Crystal & Space group & Method & Result \\
\hline
IrPtB & Fdd2 & r²SCAN & Im ε_inter at ħω = 3 eV 13; Im ε_inter at ħω = 5 eV 10 \\
Zr2Ni9Zn & P4/mmm & r²SCAN & average volume of zirconium atoms by Bader partitioning 11.9 Å³; average volume of nickel atoms by Bader partitioning 12.5 Å³; average volume of zinc atoms by Bader partitioning 10.7 Å³ \\